formula; space group; system; functional; remark; result
diamond cubic Si; Fd-3m; tellurium–boron defect pair (TeSi–BSi), ground-state configuration in each charge state; HSE06; -; "ΔE_f (q = +1, E_F = E_VBM) at a hydrostatic volume change ΔV/V_0 = -1.5% -38 meV; ΔE_f (q = +1, E_F = E_VBM) at a hydrostatic volume change ΔV/V_0 = +1.5% 34 meV; change in defect formation energy at -2% biaxial strain in the (001) plane, most favorable orientation, charge state +1, Fermi level at the VBM 27 meV; change in defect formation energy at +2% biaxial strain in the (001) plane, most favorable orientation, charge state +1, Fermi level at the VBM 219 meV; formation energy at -1% strain under [110] uniaxial stress relative to the unstrained crystal, charge state +1, energetically most favourable orientation, Fermi level at the valence band maximum 52 meV; formation energy at +1% strain under [110] uniaxial stress relative to the unstrained crystal, charge state +1, energetically most favourable orientation, Fermi level at the valence band maximum 45 meV"
zincblende SiGe; -; antimony–phosphorus defect pair (SbSi–PGe), alloy with ordered site occupancies, energetically preferred defect structure taken separately for each charge; HSE06; not checked against measurements; "formation energy relative to the unstrained crystal at -1.5% hydrostatic volume strain, defect charge 0 67 meV; formation energy relative to the unstrained crystal at +1.5% hydrostatic volume strain, defect charge 0 -68 meV; ΔE_f at -2% biaxial strain in the (001) plane, lowest-energy defect orientation, q = 0 90 meV; ΔE_f at +2% biaxial strain in the (001) plane, lowest-energy defect orientation, q = 0 -142 meV; formation enthalpy change of the defect in charge state 0 with uniaxial loading along [110] to -1% strain, preferred orientation -10 meV; formation enthalpy change of the defect in charge state 0 with uniaxial loading along [110] to +1% strain, preferred orientation -68 meV"
alpha-Al2O3; -; magnesium–fluorine defect pair (MgAl–FO), ground-state configuration in each charge state; HSE06; "the supercell may bias an open shell's anisotropy; not checked against measurements"; "ΔE_f (q = +1, E_F = E_VBM) at a hydrostatic volume change ΔV/V_0 = -1.5% 143 meV; ΔE_f (q = +1, E_F = E_VBM) at a hydrostatic volume change ΔV/V_0 = +1.5% -144 meV; change in defect formation energy at -2% biaxial strain in the (001) plane for charge state +1, with the Fermi level at the VBM 365 meV; change in defect formation energy at +2% biaxial strain in the (001) plane for charge state +1, with the Fermi level at the VBM -200 meV; formation energy at -1% strain under [100] uniaxial stress relative to the unstrained crystal, charge state +1, energetically most favourable orientation, Fermi level at the valence band maximum 40 meV; formation energy at +1% strain under [100] uniaxial stress relative to the unstrained crystal, charge state +1, energetically most favourable orientation, Fermi level at the valence band maximum -51 meV"
InGaZnO4; P2/m; hydrogen–vacancy defect pair (H_i–V_In), cations ordered, energetically most favourable configuration at each charge; HSE06; "the supercell may bias an open shell's anisotropy; not checked against measurements"; "ΔE_f (q = -1, E_F = E_VBM) at a hydrostatic volume change ΔV/V_0 = -1.5% 16 meV; ΔE_f (q = -1, E_F = E_VBM) at a hydrostatic volume change ΔV/V_0 = +1.5% -30 meV; change in defect formation energy at -2% biaxial strain in the (001) plane for charge state -1, with the Fermi level at the VBM -91 meV; change in defect formation energy at +2% biaxial strain in the (001) plane for charge state -1, with the Fermi level at the VBM -58 meV; formation energy change ΔE_form at the VBM for defect charge -1 (uniaxial stress ∥ [100], -1% strain) -33 meV; formation energy change ΔE_form at the VBM for defect charge -1 (uniaxial stress ∥ [100], +1% strain) 23 meV"
m-HfO2; -; molybdenum incorporated on the hafnium sublattice (MoHf), ground-state configuration in each charge state; HSE06; "the supercell may bias an open shell's anisotropy; not checked against measurements"; "ΔE_f (q = +1, E_F = E_VBM) at a hydrostatic volume change ΔV/V_0 = -1.5% -98 meV; ΔE_f (q = +1, E_F = E_VBM) at a hydrostatic volume change ΔV/V_0 = +1.5% 84 meV; change in defect formation energy at -2% biaxial strain in the (001) plane for charge state +1, with the Fermi level at the VBM -306 meV; change in defect formation energy at +2% biaxial strain in the (001) plane for charge state +1, with the Fermi level at the VBM 200 meV; formation energy change ΔE_form at the VBM for defect charge +1 (uniaxial stress ∥ [100], -1% strain) -66 meV; formation energy change ΔE_form at the VBM for defect charge +1 (uniaxial stress ∥ [100], +1% strain) 65 meV"
low quartz (SiO2); -; bromine incorporated on the oxygen sublattice (BrO), ground-state configuration in each charge state; HSE06; not checked against measurements; "ΔE_f (q = +1, E_F = E_VBM) at a hydrostatic volume change ΔV/V_0 = -1.5% 69 meV; ΔE_f (q = +1, E_F = E_VBM) at a hydrostatic volume change ΔV/V_0 = +1.5% -61 meV; change in defect formation energy at -2% biaxial strain in the (001) plane for charge state +1, with the Fermi level at the VBM 168 meV; change in defect formation energy at +2% biaxial strain in the (001) plane for charge state +1, with the Fermi level at the VBM -130 meV; formation energy at -1% strain under [100] uniaxial stress relative to the unstrained crystal, charge state +1, energetically most favourable orientation, Fermi level at the valence band maximum 22 meV; formation energy at +1% strain under [100] uniaxial stress relative to the unstrained crystal, charge state +1, energetically most favourable orientation, Fermi level at the valence band maximum -54 meV"
rutile GeO2; P42/mnm; hydrogen–vacancy defect pair (H_i–V_Ge), ground-state configuration in each charge state; HSE06; not checked against measurements; "ΔE_f (q = -3, E_F = E_VBM) at a hydrostatic volume change ΔV/V_0 = -1.5% 175 meV; ΔE_f (q = -3, E_F = E_VBM) at a hydrostatic volume change ΔV/V_0 = +1.5% -189 meV; change in defect formation energy at -2% biaxial strain in the (001) plane for charge state -3, with the Fermi level at the VBM 459 meV; change in defect formation energy at +2% biaxial strain in the (001) plane for charge state -3, with the Fermi level at the VBM -495 meV; formation energy at -1% strain under [100] uniaxial stress relative to the unstrained crystal, charge state -3, energetically most favourable orientation, Fermi level at the valence band maximum 83 meV; formation energy at +1% strain under [100] uniaxial stress relative to the unstrained crystal, charge state -3, energetically most favourable orientation, Fermi level at the valence band maximum -52 meV"
β-Si3N4; -; vacancy–magnesium defect pair (VN–MgSi), ground-state configuration in each charge state; HSE06; not checked against measurements; "ΔE_f (q = -1, E_F = E_VBM) at a hydrostatic volume change ΔV/V_0 = -1.5% 67 meV; ΔE_f (q = -1, E_F = E_VBM) at a hydrostatic volume change ΔV/V_0 = +1.5% -87 meV; change in defect formation energy at -2% biaxial strain in the (001) plane for charge state -1, with the Fermi level at the VBM -110 meV; change in defect formation energy at +2% biaxial strain in the (001) plane for charge state -1, with the Fermi level at the VBM -105 meV; formation energy at -1% strain under [100] uniaxial stress relative to the unstrained crystal, charge state -1, energetically most favourable orientation, Fermi level at the valence band maximum -46 meV; formation energy at +1% strain under [100] uniaxial stress relative to the unstrained crystal, charge state -1, energetically most favourable orientation, Fermi level at the valence band maximum -68 meV"
4H-SiC; -; boron incorporated on the carbon sublattice (BC), ground-state configuration in each charge state; HSE06; not checked against measurements; "ΔE_f (q = -1, E_F = E_VBM) at a hydrostatic volume change ΔV/V_0 = -1.5% 114 meV; ΔE_f (q = -1, E_F = E_VBM) at a hydrostatic volume change ΔV/V_0 = +1.5% -113 meV; change in defect formation energy at -2% biaxial strain in the (001) plane for charge state -1, with the Fermi level at the VBM 195 meV; change in defect formation energy at +2% biaxial strain in the (001) plane for charge state -1, with the Fermi level at the VBM -366 meV; formation energy at -1% strain under [100] uniaxial stress relative to the unstrained crystal, charge state -1, energetically most favourable orientation, Fermi level at the valence band maximum -14 meV; formation energy at +1% strain under [100] uniaxial stress relative to the unstrained crystal, charge state -1, energetically most favourable orientation, Fermi level at the valence band maximum -91 meV"
diamond-cubic Ge; Fd-3m; C on Ge's site next to interstitial H, in its lowest form at each charge; HSE06; -; "formation energy relative to the unstrained crystal at -1.5% hydrostatic volume strain, defect charge 0 -74 meV; formation energy relative to the unstrained crystal at +1.5% hydrostatic volume strain, defect charge 0 69 meV; ΔE_f at -2% biaxial strain in the (001) plane, lowest-energy defect orientation, q = 0 -151 meV; ΔE_f at +2% biaxial strain in the (001) plane, lowest-energy defect orientation, q = 0 101 meV; formation enthalpy change of the defect in charge state 0 with uniaxial loading along [110] to -1% strain, preferred orientation -85 meV; formation enthalpy change of the defect in charge state 0 with uniaxial loading along [110] to +1% strain, preferred orientation -27 meV"
HfZrO4; Pc; Ti on Hf's site next to interstitial H, an ordered alloy, in its lowest form at each charge; HSE06; "the supercell may bias an open shell's anisotropy; not checked against measurements"; "ΔE_f (q = -2, E_F = E_VBM) at a hydrostatic volume change ΔV/V_0 = -1.5% 54 meV; ΔE_f (q = -2, E_F = E_VBM) at a hydrostatic volume change ΔV/V_0 = +1.5% -55 meV; change in defect formation energy at -2% biaxial strain in the (001) plane for charge state -2, with the Fermi level at the VBM -54 meV; change in defect formation energy at +2% biaxial strain in the (001) plane for charge state -2, with the Fermi level at the VBM -40 meV; formation energy change ΔE_form at the VBM for defect charge -2 (uniaxial stress ∥ [100], -1% strain) -72 meV; formation energy change ΔE_form at the VBM for defect charge -2 (uniaxial stress ∥ [100], +1% strain) 55 meV"
MgO; Fm-3m; Mn on Mg's site, in its lowest form at each charge; HSE06; "the supercell may bias an open shell's anisotropy; not checked against measurements"; "ΔE_f (q = +2, E_F = E_VBM) at a hydrostatic volume change ΔV/V_0 = -1.5% 7 meV; ΔE_f (q = +2, E_F = E_VBM) at a hydrostatic volume change ΔV/V_0 = +1.5% -7 meV; change in defect formation energy at -2% biaxial strain in the (001) plane, most favorable orientation, charge state +2, Fermi level at the VBM 98 meV; change in defect formation energy at +2% biaxial strain in the (001) plane, most favorable orientation, charge state +2, Fermi level at the VBM 25 meV; formation energy at -1% strain under [110] uniaxial stress relative to the unstrained crystal, charge state +2, energetically most favourable orientation, Fermi level at the valence band maximum 67 meV; formation energy at +1% strain under [110] uniaxial stress relative to the unstrained crystal, charge state +2, energetically most favourable orientation, Fermi level at the valence band maximum 86 meV"
β-Ga2O3; C2/m; silver incorporated on the gallium sublattice (AgGa), ground-state configuration in each charge state; HSE06; "the supercell may bias an open shell's anisotropy; not checked against measurements"; "formation energy relative to the unstrained crystal at -1.5% hydrostatic volume strain, defect charge 0 119 meV; formation energy relative to the unstrained crystal at +1.5% hydrostatic volume strain, defect charge 0 -118 meV; formation enthalpy change of the defect in charge state 0 with -2% equibiaxial strain in the (001) plane 226 meV; formation enthalpy change of the defect in charge state 0 with +2% equibiaxial strain in the (001) plane -246 meV; formation energy relative to the unstrained crystal at -1% strain under [100] uniaxial stress, defect charge 0 23 meV; formation energy relative to the unstrained crystal at +1% strain under [100] uniaxial stress, defect charge 0 -23 meV"
wurtzite GaN; -; hydrogen–oxygen defect pair (H_i–O_N), ground-state configuration in each charge state; HSE06; not checked against measurements; "formation energy relative to the unstrained crystal at -1.5% hydrostatic volume strain, defect charge 0 71 meV; formation energy relative to the unstrained crystal at +1.5% hydrostatic volume strain, defect charge 0 -70 meV; formation enthalpy change of the defect in charge state 0 with -2% equibiaxial strain in the (001) plane 76 meV; formation enthalpy change of the defect in charge state 0 with +2% equibiaxial strain in the (001) plane -109 meV; formation enthalpy change of the defect in charge state 0 with uniaxial loading along [100] to -1% strain, preferred orientation -2 meV; formation enthalpy change of the defect in charge state 0 with uniaxial loading along [100] to +1% strain, preferred orientation -27 meV"
Cu; Fm-3m; lithium substitutional (LiCu); PBEsol; this method missed its lab check; "hydrostatic strain-induced shift in formation energy at ΔV/V = -1.5% 3 meV; hydrostatic strain-induced shift in formation energy at ΔV/V = +1.5% -7 meV; E_f(ε) − E_f(0) for biaxial strain ε = -2% in the (111) plane -3 meV; E_f(ε) − E_f(0) for biaxial strain ε = +2% in the (111) plane -18 meV; formation energy change ΔE_form (uniaxial stress ∥ [100], -1% strain) 0 meV; formation energy change ΔE_form (uniaxial stress ∥ [100], +1% strain) -1 meV"
zincblende InP; -; oxygen interstitial defect (O_i), ground-state configuration in each charge state; HSE06; -; "formation energy relative to the unstrained crystal at -1.5% hydrostatic volume strain, defect charge 0 93 meV; formation energy relative to the unstrained crystal at +1.5% hydrostatic volume strain, defect charge 0 -92 meV; ΔE_f at -2% biaxial strain in the (001) plane, lowest-energy defect orientation, q = 0 95 meV; ΔE_f at +2% biaxial strain in the (001) plane, lowest-energy defect orientation, q = 0 -146 meV; formation enthalpy change of the defect in charge state 0 with uniaxial loading along [110] to -1% strain, preferred orientation -3 meV; formation enthalpy change of the defect in charge state 0 with uniaxial loading along [110] to +1% strain, preferred orientation -72 meV"